Formula & Space group & Theory & Calculated E_g [eV] \\
\hline
RuP2O6 & C2/c & HSE06 hybrid DFT & 3.6 \\
BiInTe2 & R-3m & HSE06 with spin-orbit coupling & 0.1 \\
Ca5Si4B30 & Cmmm & r2SCAN meta-GGA & 0.0 \\
triclinic PtCu₈Ba₇Si₁₆O₄₈ & P1 & HSE06 hybrid DFT & 3.3 \\
Sc2Zr5O13 & R3 & DD-r2SCANH with spin-orbit coupling & 6.2 \\
tetragonal In₂Pt₂YLi₃ & P4̄m2 & DFT (PBEsol) & 0.0 \\
tetragonal CrMnLiO₄ & P4₁22 & r2SCANh & 3.1 \\
Ti2Ir3 & I4/mmm & r2SCAN meta-GGA & 0.0 \\
orthorhombic Co₂MoHfSi₂ & Cmc2₁ & HSE06 hybrid DFT & 0.0 \\
RbCa2Th2Ti4VO16 & P21/c & HSE06 hybrid DFT & 1.4 \\
ScInSi2Se6 & R3 & HSE06 hybrid DFT & 2.2 \\
orthorhombic ScZnCsSe₂S & Cmcm & HSE06 hybrid DFT & 2.8 \\
trigonal Al₃LuTe₆ & P3̄1c & HSE06 hybrid DFT & 2.4 \\
ZrZn5 & F-43m & r2SCAN meta-GGA & 0.0 \\
orthorhombic Al₆Ni₅ & Immm & r2SCAN meta-GGA & 0.0 \\
AlV(P2O7)2 & P21 & HSE06 hybrid DFT & 2.4 \\